| compound | symmetry | case | functional | remark | E_form [eV] |
|---|---|---|---|---|---|
| MoS8W3 | Pmm2 | neutral W vacancy (VW) (site 2 of 3), 24-site supercell, all Δμ = 0 relative to the elemental phases | SCAN | doubtful: it includes the strain energy of another functional's geometry | 6.29 |
| MoNiPt | Imm2 | neutral antisite Pt on the Ni sublattice (PtNi), 27-site supercell, all Δμ = 0 relative to the elemental phases | DFT-PBEsol | - | -0.19 |
| C3GeSi4 | Amm2 | neutral antisite Ge on the Si sublattice (GeSi) (next to 2 C), 32-site supercell, all Δμ = 0 relative to the elemental phases | DFT-PBEsol | doubtful: it includes the strain energy of another functional's geometry | 1.09 |
| Si7Sn | Cmm2 | neutral Si vacancy (VSi) (site 2 of 5), Sn-rich environment, 24 atoms per supercell | MS2 | doubtful: it includes the strain energy of another functional's geometry | 2.66 |
| Ge5Si3 | Cm | neutral Ge vacancy (site 1 of 5), 32-atom cell, Si-rich | DFT (LDA) | doubtful: it includes the strain energy of another functional's geometry | 2.74 |
| Ge2HfO8Zr | C2 | neutral antisite Hf on the Ge sublattice (HfGe) (site 1 of 2), 24-site supercell, all Δμ = 0 relative to the elemental phases | TPSS | doubtful: it includes the strain energy of another functional's geometry | -4.70 |
| TaTe4W | P-6m2 | neutral antisite Ta on the W sublattice (TaW), 24-site supercell, all Δμ = 0 relative to the elemental phases | WC | doubtful: it includes the strain energy of another functional's geometry | -0.80 |
| La2SbBi | R-3m | neutral Sb vacancy, 28-atom cell, from the pure elements | DFT-PBEsol | - | 3.15 |
| Ge6Si5Sn | Pmm2 | neutral Si interstitial (Si_i), 24-site supercell, all Δμ = 0 relative to the elemental phases | PET-OMAD-S (machine-learned potential) | - | 2.93 |
| Mo4S4SeTe3 | P3m1 | neutral Te vacancy (VTe) (site 1 of 3), 36-site supercell, all Δμ = 0 relative to the elemental phases | SevenNet-l3i5 (machine-learned potential) | doubtful: it includes the strain energy of another functional's geometry | 0.65 |
| MoTe4W | P-3m1 | neutral antisite W on the Te sublattice (WTe) (site 2 of 4), 36-site supercell, all Δμ = 0 relative to the elemental phases | MACE-MPA-0 (machine-learned potential) | doubtful: it includes the strain energy of another functional's geometry | 3.72 |
| BiCuOTe | P4/nmm | neutral Te vacancy (VTe), 32-site supercell, all Δμ = 0 relative to the elemental phases | DFT-PBE | - | 2.06 |
| C2SiW | P6_3mc | neutral antisite Si on the C sublattice (SiC) (next to 3 Si and 1 W), 32-site supercell, all Δμ = 0 relative to the elemental phases | DFT-PBE | - | 2.44 |
| AsGa2P | Cm | neutral Cu in an interstitial position (Cu_i), biaxial ε∥ = -0.75% in (11-20) ({110} in cubic indices), 36 atoms/cell, μi from the pure elements | r2SCAN+rVV10 | doubtful: it includes the strain energy of another functional's geometry | 2.33 |
| As6BGa5 | Pmm2 | neutral Ga vacancy (VGa) (site 1 of 3), 24-site supercell, all Δμ = 0 relative to the elemental phases | PBE+D3(BJ) | doubtful: it includes the strain energy of another functional's geometry | 2.80 |
| Ga4Ti2Zr | I4/mmm | neutral Ti vacancy (VTi), 28-site supercell, all Δμ = 0 relative to the elemental phases | PET-MAD-S 1.6 (machine-learned potential) | - | 2.15 |
| B2NbTi | Amm2 | neutral B vacancy (VB) (site 2 of 2), 28-site supercell, all Δμ = 0 relative to the elemental phases | DFT (r2SCAN) | - | 3.49 |
| seifertite (SiO2) | Pbcn | neutral Si vacancy, 24-atom cell, Si-rich | DFT-PBE | - | 12.95 |
| HfZrCN | P4/mmm | neutral Zr vacancy, 32-atom cell, from the pure elements | DFT (r2SCAN) | - | 6.08 |
| Al2InN5Sc2 | R3m | neutral Al vacancy (VAl) (site 1 of 2), 40-site supercell, all Δμ = 0 relative to the elemental phases | DFT (r2SCAN) | doubtful: it includes the strain energy of another functional's geometry | 8.25 |
| HfNbSi8Ti2 | Pm | neutral Ti vacancy (VTi) (site 1 of 2), 24-site supercell, all Δμ = 0 relative to the elemental phases | DFT (r2SCAN) | - | 2.54 |
| BaS3Ti | Pm | neutral S vacancy (VS) (5-fold site), 30-site supercell, all Δμ = 0 relative to the elemental phases | SevenNet-l3i5+D3(BJ) (machine-learned potential) | doubtful | 0.80 |
| As2Nb | I4/mmm | neutral antisite As on the Nb sublattice (AsNb), Nb-rich environment, 27 atoms per supercell | PET-MAD-S 1.6 (machine-learned potential) | doubtful: it includes the strain energy of another functional's geometry | 4.40 |
| AlGaO3 | R3c | neutral Li in an interstitial position (Li_i), 40-site supercell, all Δμ = 0 relative to the elemental phases | DFT-PBEsol | - | 1.82 |